Computed values

crystal  system  functional  remark  result
interstitial O in amorphous Ga-Zn oxide (Ga:Zn = 5:1)  mean over sites, Fermi level at the conduction band minimum, against ½O2  HSE06 (relaxed in HSE06)  a learned potential made the glass; not checked against measurements, and a related check on crystals missed  formation energy (charge 0) 1.18 eV; formation energy (charge -1) -0.15 eV; formation energy (charge -2) -2.24 eV
CH3O adsorbed on Mo(110) precovered with 6.2 O per nm²  1.12 nm² cell  rev-vdW-DF2  this method missed its lab check on clean surfaces  formation energy (against CH4(g), H2O(g) and H2(g)) -0.46 eV; change in adsorption energy from the clean surface (positive if weaker) 0.08 eV